ordered LaTe0.5S0.5 (space group R3m) by HSE06 => calculated VBM–CBM gap 0.00 eV